CsRb₄CuSb₂ (cesium rubidium copper antimonide) (R3̄m, #166)
functional: r2SCAN
energy of mixing from Cs5CuSb2 and Rb5CuSb2 in the R-3m structure: -9.026 meV/atom